First-principles data

Crystal & Symmetry & Theory & Mean density of states in a window of roughly ±0.4 eV centred on E$_F$ [states/eV per atom] \\
\hline
Zr$_3$TiCo$_2$Ni$_2$Ge$_4$ & Pm & DFT (LDA) & 0.700 \\